First-principles data

We ran r2SCAN on tetragonal V3Cr2Al intermetallic in P4/mmm and found that its V-3d N(E_F) per eV per V atom is 0.89, its Cr-3d N(E_F) per eV per Cr atom is 0.39 and its Al-3p N(E_F) per eV per Al atom is 0.12.
We ran r2SCAN on orthorhombic Pd2InGa5 intermetallic in Immm and found that its interband imaginary permittivity ε″ at 0.5 eV is 91, its interband imaginary permittivity ε″ at 0.75 eV is 63, its interband imaginary permittivity ε″ at 1 eV is 49, its interband imaginary permittivity ε″ at 1.25 eV is 41, its interband imaginary permittivity ε″ at 1.5 eV is 32 and its interband imaginary permittivity ε″ at 2 eV is 22.
We ran r2SCAN+rVV10 on orthorhombic La3Bi2Te (lanthanum bismuth telluride) in Immm and found that its ħω_p is 3.26 eV, its √⟨v_F²⟩ is 6.28 ×10⁵ m/s, its resistivity–mean free path product (ρλ) is 29.4 ×10⁻¹⁶ Ω m², its smallest principal plasma frequency is 3.10 eV, its ω_p,max is 3.37 eV and its product of resistivity and electron mean free path along the most favourable axis is 28.0 ×10⁻¹⁶ Ω m².
We ran r2SCAN on orthorhombic Ca3Pd2Zn2 intermetallic in Pbcm and found that its minimum palladium–zinc bond distance d_min is 2.58 Å, its minimum calcium–zinc bond distance d_min is 3.00 Å and its minimum calcium–palladium bond distance d_min is 3.01 Å.
When orthorhombic Cs3AcO3 (cesium actinium oxide) in Imma is calculated with r2SCAN+rVV10, the formation enthalpy is -2.07 eV per atom.
We ran r2SCAN+rVV10 on monoclinic As2BaSb2Sr in Pm and found that its shortest As–As bond length is 2.53 Å, its shortest Sb–Sb bond length is 2.89 Å, its minimum strontium–arsenic bond distance d_min is 3.30 Å and its minimum barium–arsenic bond distance d_min is 3.38 Å.
We ran HSE06 on Ag2CdZn3Ga2S8 in P1 and found that its computed min. direct gap is 2.67 eV and its computed band gap in the presence of spin-orbit coupling is 2.66 eV.
When K3Ag2SnCl9 in P-3m1 is calculated with r2SCAN+rVV10, the mean atomic volume is 27.5 Å3/atom.
When tetragonal BaO4Se in I41/a is calculated with r2SCAN, the DOS effective mass m_d* of the conduction band is 0.53 m0, the effective conduction band density of states (300 K) is 9.7e+18 cm^-3, the energy difference between the first and second conduction bands is 0.95 eV, the effective mass of holes is 5.1 m0, the density-of-states mass m_d* for holes is 10 m0 and the effective DOS N_v (T = 300 K) is 8e+20 cm^-3.
When orthorhombic TiFe3Co4 intermetallic in Pmmm is calculated with r2SCAN, the colour parameter L* is 80, the CIE a* is 0.00, the CIELAB b* (+ yellow, − blue) is 0.00 and the CIELAB chroma is 1.
When monoclinic Ti8NbBi2 intermetallic in C2/m is calculated with r2SCAN, the zz component of the Nb electric-field-gradient tensor in its principal axis system is 16.4 ×10²¹ V/m², the EFG asymmetry (Nb) is 0.08, the Nb NQCC (absolute value) is 127 MHz, the maximum niobium nuclear quadrupole resonance (NQR) frequency is 21.2 MHz, the zz component of the Bi electric-field-gradient tensor in its principal axis system is 5.56 ×10²¹ V/m² and the EFG asymmetry (Bi) is 0.57.
When orthorhombic NpO6SbTl in Imma is calculated with r2SCAN, the DOS effective mass m_d* of the conduction band is 1.0 m0, the effective conduction band density of states (300 K) is 2.6e+19 cm^-3, the separation between the lowest conduction band and the next one of the same spin is 0.27 eV, the density-of-states mass m_d* for holes is 30 m0, the effective DOS N_v (T = 300 K) is 4.2e+21 cm^-3 and the energy offset ΔE to the next same-spin valence band is 0.27 eV.
When hexagonal Cu3Al intermetallic in P63/mmc is calculated with r2SCAN, the zz component of the Cu electric-field-gradient tensor in its principal axis system is 1.09 ×10²¹ V/m², the EFG asymmetry (Cu) is 0.97, the Cu NQCC (absolute value) is 5.79 MHz, the maximum copper nuclear quadrupole resonance (NQR) frequency is 3.32 MHz, the zz component of the Al electric-field-gradient tensor in its principal axis system is -0.07 ×10²¹ V/m² and the EFG asymmetry (Al) is 0.00.
When tetragonal CoAl2 intermetallic in I4/mmm is calculated with r2SCAN, the ħω_p is 4.24 eV, the √⟨v_F²⟩ is 7.29 ×10⁵ m/s, the resistivity–mean free path product (ρλ) is 26.3 ×10⁻¹⁶ Ω m², the smallest principal plasma frequency is 3.33 eV, the ω_p,max is 4.62 eV and the product of resistivity and electron mean free path along the most favourable axis is 22.4 ×10⁻¹⁶ Ω m².
When orthorhombic Hf2Co7 intermetallic in Fmmm is calculated with r2SCAN, the ħω_p is 3.32 eV, the √⟨v_F²⟩ is 2.43 ×10⁵ m/s, the resistivity–mean free path product (ρλ) is 13.8 ×10⁻¹⁶ Ω m², the smallest principal plasma frequency is 2.47 eV, the ω_p,max is 3.80 eV and the product of resistivity and electron mean free path along the most favourable axis is 11.5 ×10⁻¹⁶ Ω m².
We ran r2SCAN on Ti3Rh2Pd2 in C2/m and found that its mean atomic volume is 15.0 Å3/atom.
When hexagonal Bi3CZr5 in P63/mcm is calculated with r2SCAN, the Zr 4d electron count per atom (filled states) is 3.2, the centre of gravity of the occupied Zr 4d states with respect to the Fermi energy is -2.46 eV, the C 2p electron count per atom (filled states) is 3.3, the centre of gravity of the occupied C 2p states with respect to the Fermi energy is -3.51 eV, the Bi 6s electron count per atom (filled states) is 1.6 and the centre of gravity of the occupied Bi 6s states with respect to the Fermi energy is -12.09 eV.
We ran r2SCAN+rVV10 on cubic AsNSr3 in Pm-3m and found that its B/G is 1.23, its compressional wave velocity is 5.00 km/s, its shear wave velocity is 3.12 km/s, its Debye sound velocity v_D is 3.44 km/s, its Debye temperature T_D is 346 K and its glass limit of κ_lat is 0.71 W/(m K).
When K2MnCr2Se6 in C2/m is calculated with r2SCAN+rVV10, the computed min. direct gap is 0.61 eV.
When monoclinic Mg2Pt2Al3 intermetallic in C2/m is calculated with r2SCAN, the shear modulus μ is 59.4 GPa, the E is 150 GPa, the Poisson ratio (ν) is 0.26, the crystal density is 7.19 g/cm^3, the bulk modulus under hydrostatic loading is 102 GPa and the universal anisotropy index A^U is 0.95.
We ran r2SCAN on orthorhombic Mg5NiAg2 intermetallic in Pbam and found that its Ni 3d electron count per atom (filled states) is 9.2, its centre of gravity of the occupied Ni 3d states with respect to the Fermi energy is -1.43 eV, its Ag 4d electron count per atom (filled states) is 9.9 and its centre of gravity of the occupied Ag 4d states with respect to the Fermi energy is -5.51 eV.
When trigonal Ag2HfTi2S6 (silver hafnium titanium sulfide) in P-31m is calculated with r2SCAN shifted to the HSE06 gap, the n(0) is 4.40, the high-frequency dielectric constant ε_∞ is 19.4, the optical constant n at 589 nm is 3.05, the birefringence in the long-wavelength limit is 1.498, the birefringence Δn at 589 nm is 0.776 and the direct absorption edge (α = 1 μm⁻¹) is 0.77 eV.
We ran r2SCAN on orthorhombic BaIr2In3 intermetallic in Cmcm and found that its ħω_p is 2.98 eV, its √⟨v_F²⟩ is 4.23 ×10⁵ m/s, its resistivity–mean free path product (ρλ) is 25.4 ×10⁻¹⁶ Ω m², its smallest principal plasma frequency is 2.81 eV, its ω_p,max is 3.17 eV and its product of resistivity and electron mean free path along the most favourable axis is 22.0 ×10⁻¹⁶ Ω m².
When triclinic C2H6KO10P2V2 in P-1 is calculated with r2SCAN+U+rVV10, the formation enthalpy is -1.65 eV per atom.